Calculated properties

At the r2SCAN+rVV10 level, one triplet O2 molecule in vitreous Na2Si2O5 (lowest-energy site in one cell, centered 2.87 Å from the nearest atom of the pristine glass, shortest contact O–Na 2.55 Å) (remark: not checked against measurements; a learned potential made the glass; bonds of the glass change; the search can miss sites where the gas takes an electron or reacts) shows an insertion energy (from the gas phase, negative when bound) of -0.32 eV and a zero-point correction to the dissolution energy of 0.02 eV.

At the r²SCAN level, Zr on Ti's site in Ti3SiC2 (P63/mmc) (the lowest of the inequivalent sites) (remark: not checked against measurements) shows a solution energy of Zr relative to bulk Zr and bulk Ti of 0.37 eV.

According to optB86b-vdW on r2SCAN geometries, interstitial Ga in MoN (Pnma) (remark: not checked against measurements; the perfect host can distort, which makes this less sure; it pushes an atom of N off its site) has a Ga defect formation energy (reference: elemental bulk Ga) of 7.24 eV.

According to PBE0-D3(BJ) on r2SCAN+rVV10 geometries, one H2O molecule in Si30B8O72 model of borosilicate glass with four B for every 15 Si (lowest-energy site in one cell, centered 2.54 Å from the nearest atom of the pristine glass, shortest contact H–O 2.02 Å) (remark: not checked against measurements; the glass is a bond-switching model) has an insertion energy (from the gas phase, negative when bound) of -0.50 eV.

According to PBEsol on r2SCAN geometries, an excess P atom in non-crystalline Ru72B28 (relaxed from the largest voids, site-averaged) (remark: not checked against measurements; a learned potential made the glass) has a solution energy with respect to elemental bulk P of -0.98 eV.

At the PBEsol on r2SCAN geometries level, substitutional bismuth on the carbon site in tantalum monocarbide (Fm-3m, #225) (remark: not checked against measurements; may not be converged with the cell's size) shows a Bi impurity formation energy, referenced to bulk Bi and diamond of 10.18 eV.

At the RPBE on rescaled r2SCAN geometries level, C bound to the N vacancy in Ta4N5 (I4/m, #87) (ground-state N site, CN of C = 5 Ta, including the cost of creating the vacancy, C from diamond, removed N to its elemental standard state) (remark: not checked against measurements) shows a solution energy without ZPE correction of 0.86 eV.

According to r²SCAN, interstitial cadmium in tungsten mononitride (Pm-3m, #221) (remark: not checked against measurements; it pushes an atom of W off its site) has a Cd defect formation energy (reference: elemental bulk Cd) of 4.74 eV.